Simulation summary

* HoSnGe (Cmcm), 119Sn Mössbauer spectrum: r²SCAN isomer shift against CaSnO3 or SnO2 (Sn) 2.07 mm/s, quadrupole splitting (Sn) 1.43 mm/s, field gradient Vzz (Sn) -17.2 ×10²¹ V/m², field gradient's asymmetry (Sn) 0.14
* intermetallic LaNiSn (C2/m), Mössbauer signal from 119Sn nuclei: r²SCAN isomer shift against CaSnO3 or SnO2 (Sn) 1.79 mm/s, quadrupole splitting (Sn) -1.14 mm/s, field gradient Vzz (Sn) 13.3 ×10²¹ V/m², field gradient's asymmetry (Sn) 0.43